orthorhombic Li2CaCl2Br2 (Cmmm, orthorhombic); DFT (LDA); mean electron mass: 0.43 m_e
tetragonal Cs2TeF4Cl2 (I4/mmm, tetragonal); DFT-PBEsol (remark: doubtful); mean electron mass: 1.78 m_e
Rb3AuCl2 (Immm); SG4 (remark: doubtful); mean electron mass: 0.63 m_e
trigonal MgYCuP2 (P3m1, trigonal); hybrid DFT (HSE06); mean electron mass: 0.44 m_e
tetragonal CdZnGeS4 (I-4, tetragonal); DFT (LDA); mean electron mass: 0.20 m_e
monoclinic Cs2Na3LiAsP (Pm, monoclinic); DFT (r2SCAN); mean electron mass: 0.18 m_e
BaCd3Sn2O8 (Pm); hybrid DFT (HSE06); mean electron mass: 0.25 m_e
monoclinic Li2AlRhO4 (P2/m, monoclinic); N12; mean electron mass: 1.10 m_e
trigonal HfSnSSe3 (P3m1, trigonal); GLLB-SC; mean electron mass: 0.43 m_e
Ca3BeN2O (P4/mmm); rMGGAC; mean electron mass: 0.40 m_e
K4SnGeSe2Te2 (Pm); BEEF-vdW; mean electron mass: 0.39 m_e
monoclinic Na2Au2SnPbO4 (C2, monoclinic); DFT-PBEsol; mean electron mass: 0.42 m_e
rhombohedral Al4BP5 (R3m, rhombohedral); DFT (r2SCAN); mean electron mass: 0.21 m_e
trigonal ScTlGeBr6 (P312, trigonal); GLLB-SC (remark: doubtful); mean electron mass: 3.31 m_e
rhombohedral NaCa2AgBr6 (R3, rhombohedral); DFT (r2SCAN); mean electron mass: 0.39 m_e
orthorhombic Sc2S2Se (Immm, orthorhombic); mBJ; mean electron mass: 0.61 m_e
trigonal Sr3SeTe2 (P-3m1, trigonal); DFT (r2SCAN); mean electron mass: 0.37 m_e
monoclinic FrCsIn2S4 (C2, monoclinic); r2SCAN+D3(BJ); mean electron mass: 0.32 m_e
Ba2Ag2SeTeF2 (P4mm); PBEsol+D3(BJ); mean electron mass: 0.28 m_e
LiTlSSe (I212121); BLYP; mean electron mass: 0.21 m_e
tetragonal MgGeN2 (magnesium germanium nitride) (I-42d, tetragonal); r2SCAN+D3(BJ)-ATM; mean electron mass: 0.25 m_e
orthorhombic KNa2CdH5 (Immm, orthorhombic); DFT-PBEsol; mean electron mass: 0.36 m_e
trigonal Ca3Mg2Cu2P4 (P-3m1, trigonal); hybrid DFT (HSE06); mean electron mass: 0.44 m_e
rhombohedral Cs3PS3 (R3m, rhombohedral); TM (remark: doubtful); mean electron mass: 0.94 m_e
monoclinic ScInSe3 (P2_1/m, monoclinic); hybrid DFT (HSE06); mean electron mass: 0.24 m_e
monoclinic KZrO3 (C2/m, monoclinic); DFT-PBEsol; mean electron mass: 0.99 m_e
rhombohedral Be2CdZn2Se5 (R3m, rhombohedral); DFT-PBEsol; mean electron mass: 0.13 m_e
Sr2NF (R-3m); DFT (r2SCAN); mean electron mass: 0.37 m_e
Be2CdHgSe4 (I-4); DFT (r2SCAN); mean electron mass: 0.17 m_e
triclinic Na2InAlSeS3 (P1, triclinic); DFT (r2SCAN); mean electron mass: 0.32 m_e
orthorhombic MgCd2ZnTe4 (Pmm2, orthorhombic); DFT (r2SCAN); mean electron mass: 0.13 m_e
triclinic Au2InGaTe4 (P1, triclinic); TM (remark: doubtful: the gap is so narrow that the bands may be inverted); mean electron mass: 0.37 m_e